Task: estimate the MACE-MPA-0 (machine-learned potential) result for Ti3InN [C2/m].
Answer: E_f -0.86 eV per atom